Simulation summary

HSE06-D3(BJ)//r²SCAN+rVV10 gives the reaction In(NMe3)* + 3 F* → In vacancy + InF3(NMe3)(g) at a top In atom (originally bonded to 6 F) on InF3(01-12) (simulation cell with a 1.17 nm² cross-section parallel to the surface) (remark: not checked against measurements; a state may be metastable) an energy required for desorption of the etch product of 4.34 eV.
RPBE//rev-vdW-DF2 gives the reaction 7 Ti5Si3(s) + SiH3N(CH3)2(g) → 11/2 Ti5Si4(s) + 9/2 TiH2(s) + 2 TiC(s) + TiN(s) (remark: not checked against measurements) a ZPE-uncorrected reaction energy (electronic energies only) of -6.18 eV, a reaction free energy at 200 °C with each gas at 1 bar of -4.99 eV, a reaction free energy at 300 °C with each gas at 1 bar of -4.66 eV and a reaction free energy at 400 °C with each gas at 1 bar of -4.31 eV.
DFT-r2SCAN predicts that the recoil ejection of NH3 from the surface of pristine TiN(100) after an uptake of 16.8 H atoms nm⁻² (0.71 nm² cell, 0 K, initial velocity along the outward normal given to the whole NH3 unit, which is anchored by 1 N-Ti bond and whose N sits 0.49 Å below the top atom) (remark: not checked against measurements) has an E_removal (neutral NH3 to infinite separation, unrelaxed) of 1.53 eV.
PBEsol on r²SCAN geometries gives iron diffusing by the vacancy mechanism in B2 Zr1 (space group P6/mmm, no. 191) (on the Zr sublattice, in a pair with one Zr vacancy) (remark: not checked against measurements; activation energies built on it missed their lab check) an activation energy for migration within the (001) plane of 4.80 eV, an upper limit on the migration energy for diffusion in all three dimensions of 6.78 eV and a maximum saddle-point energy of the dopant-moving jumps, with the lowest dopant–vacancy pair as zero of 2.19 eV.
PBEsol on HSE06 geometries predicts that a zinc–hydrogen defect pair (Zn_Sn–H_i) in cassiterite (SnO2) (charge 0, spin 1/2, about C1 symmetry, nucleus: H with 1 O at 0.98 Å, part of the defect, 2.97 Å from the atom with the most spin) has an A_iso(¹H) of -0.11 MHz, a T(¹H) (A∥ = A_iso + 2T) of 1.47 MHz and a Voronoi spin population of the atom of 0.000 electrons.
HSE06 on r²SCAN geometries predicts that the metal with the most spin at an O vacancy holding one H (charge 0; with one electron trapped on metals) in amorphous indium gallium zinc oxide with an atomic ratio of In:Ga:Zn = 2:1:2 (remark: not checked against measurements; a learned potential made the glass; this method's Ga and In couplings were 30 to 70% too small in two measured radicals; the isotropic part lacks core polarization; such forms are almost never the stable ones; some sites may ionize in a larger cell; some sites have a separate and much higher structure than the next lower charge's) has an isotropic ¹¹⁵In hfcc, mean across 8 sites where it is In of 4622 MHz, a minimum isotropic ¹¹⁵In hyperfine coupling constant among 8 sites where that atom is In of 2023 MHz, a ¹¹⁵In isotropic hyperfine parameter a_iso (upper end of the range over 8 sites where that metal is In) of 6997 MHz, an A_iso of ¹¹⁵In, 1σ scatter over 8 sites where that is In of 1883 MHz, an A_iso, ¹¹⁵In (mean, 3 sites bonded to 3 O) of 5464 MHz and an A_iso, ¹¹⁵In (mean, 5 sites bonded to 4 O) of 4116 MHz.
r²SCAN+rVV10 predicts that the band of the antisymmetric N-H stretch of NH2 bonded to Ge (one mode per cell) at the reacting site after the step NH3(g) → NH2* + H* (at neighbouring atoms of two dimers in one row (bare Ge and bare Ge)) on bare Si(001)-2×1 (cell covering 2.4 square nanometres) (remark: the product may have lower forms) has a harmonic vibrational wavenumber ν̃ of 3549 1/cm, a fundamental frequency in the Morse oscillator model of 3389 1/cm and a harmonic frequency of the deuterated isotopologue (D replacing H) of 2615 1/cm.
LAK on r²SCAN geometries gives an O atom (of a hydroxyl; neighbours Zn at 1.94 Å (which has 4 O), Zn at 2.07 Å (4 O), In at 2.30 Å (6 O); H at 0.985 Å; 0.99 Å from the defect) at an O vacancy holding two H (charge +2; as one H on metal and a hydroxyl; the missing O was bonded to 2 In and 2 Zn; nearest metals Zn at 1.9 Å, In at 2.2 Å, In at 2.5 Å, Zn at 2.6 Å and Ga at 3.3 Å) in amorphous indium gallium zinc oxide with an atomic ratio of In:Ga:Zn = 1:1:2 (remark: such values missed their lab check; a learned potential made the glass) a ¹⁷O quadrupole coupling C_Q (eQV_zz/h) of -4.84 MHz and an EFG asymmetry parameter η of 0.38.